We ran r2SCAN+D3(BJ) on a 2D slab of Sb6S4Se2Te3 (space group #8) (1 layer) and found that its mean electron mass is 0.15 m_e.
When Ti4Ru (space group R-3m) is calculated with r2SCAN+SOC (remark: doubtful: it includes the strain energy of another functional's geometry), the energy of formation is -0.36 eV/atom.
We ran v2-sregTM on a Sb-for-Nb substitution in NbTi2Zr3N6 (space group #156) (1 in 4) and found that its density of states within about 0.4 eV of the Fermi level is 0.381 states/eV per atom.
When a Hg-for-Al substitution in AlGa3N2P2 (space group #38) (1 in 4) is calculated with DFT (LDA) (remark: doubtful: it includes the strain energy of another functional's geometry), the substitution energy is 2.83 eV.
We ran MGGAC on VTaGe(100) surface (space group #129) (8.9 Å film) and found that its density of states within about 0.2 eV of the Fermi level is 0.649 states/eV per atom.
When PtMg11Sr (space group #12) is calculated with DFT-HSE06, the density of states within about 0.4 eV of the Fermi level is 0.429 states/eV per atom.
We ran DFT-r2SCAN on a neutral vacancy on the Mo sublattice in Al4MoTi (space group #119) (48-atom cell) and found that its density of states within about 0.4 eV of the Fermi level is 0.511 states/eV per atom.
We ran PET-OMAD-S (machine-learned potential) on Ag6CaSr2 (space group #191) and found that its energy of formation is -0.23 eV/atom.
When a Zr-for-Hf substitution in Pt3Hf2Mg2 (space group #166) (1 in 8) is calculated with DFT-PBEsol, the substitution energy is 0.07 eV.
We ran DFT-r2SCAN on antifluorite Li2S(110) surface (22.1 Å film) and found that its electron affinity is 1.74 eV.
We ran BEEF-vdW on La3PAs2(010) surface (space group #71) (12.1 Å film) and found that its electron affinity is 3.95 eV.
When Rb4IBr3F4 (space group #38) is calculated with SevenNet-l3i5 (machine-learned potential), the energy of formation is -1.89 eV/atom.